Computed values

According to evGW0@PBEsol, HgF (I4/mmm) (1 GPa) has a calculated direct gap E_g,dir of 4.099 eV. Experimentally, unstrained SnSe (orthorhombic, Pnma) has a smallest direct gap of 1.2 eV (300 K). According to HSE06@PBE, β-SnSe (Cmcm) (+2% uniaxial strain along [001], other dimensions held) has a calculated direct gap E_g,dir of 0.759 eV. At the HSE06 hybrid DFT level, monoclinic AlNbO4 (C2/m) (+1.5% strain applied along the [010] axis) shows a calculated direct gap E_g,dir of 5.424 eV, a ΔE vs. the undeformed cell of 2.309 meV per atom and a σ_uniaxial (tensile > 0) of 4.215 GPa. At the HSE06 hybrid DFT level, Zn3AsCl3 (Pm) shows a calculated direct gap E_g,dir of 2.043 eV and a direction-averaged hole mass m_h (harmonic mean) of 0.346 mₑ. According to mTASK, lithium niobite (LiNbO2) has a calculated direct gap E_g,dir of 2.108 eV. When Si (Fd-3m) is measured, the smallest direct gap is 3.37 eV (298 K). At the HSE06@PBE level, diamond cubic Si shows a calculated direct gap E_g,dir of 3.287 eV. According to HSE06 hybrid DFT, Cs2AuBi (Cmcm) has a calculated direct gap E_g,dir of 1.530 eV. At the HSE06 hybrid DFT level, Li5NBr2 (Immm) ((001) in-plane biaxial strain of +1.5%) shows a calculated direct gap E_g,dir of 3.436 eV, a ΔE vs. the undeformed cell of 1.529 meV per atom and a ⟨σ_∥⟩ (tension positive) of 1.038 GPa.